At the r2SCAN level, the Sc_W defect in monoclinic WO₃ in P2₁/c (remark: this charge state isn't settled) shows a nearest-neighbour Sc–O distance, charge state -3 of 2.00 Å and a magnitude of the Sc displacement from its lattice site for defect charge -3 of 0.04 Å.